Calculated properties

## Cr3Si-type V3Pt
PBEsol+DMFT results
largest lasting moment of a d shell in the paramagnet: 0.288 μB
largest instantaneous moment of a d shell: 1.899 μB
mass enhancement of the quasiparticles: 1.319

## InSe2 [C2/m], ultrathin sheet, 1L nanosheet
HSE06+D3 results
cleavage energy: 0.23 J/m2

## Ga3Bi [P63/mmc]
DFT-r2SCAN results
remark: doubtful: it includes the strain energy of another functional's geometry
formation energy: 0.21 eV/atom

## Pt3Ge2 [Cmcm], Sc substituting for Pt (10-fold site), sublattice concentration 1/18
DFT-r2SCAN results
substitution energy: -1.37 eV

## Zr6CuGe2 [P-62m]
DFT-PBEsol results
density of states within about 0.4 eV of the Fermi level: 1.056 states/eV per atom

## Mg8Sn2Se5STe4 [Pm]
DFT-r2SCAN results
hole mass (harmonic mean over directions): 0.620 m_e
median energy of the optical transitions: 4.280 eV
energy of mixing from Mg4SnS3Te2 and Mg4SnSe3Te2 in the R3m structure: 1.311 meV/atom

## ordered In0.25Ga0.25Al0.5Sb [Amm2]
TASK results
calculated widest gap near the Fermi level: 1.113 eV
calculated gap between filled and empty levels: 1.113 eV

## ordered BaPb3Se2.5S1.5 [I4/mmm]
DFT-r2SCAN results
volume: 30.3 Å³/atom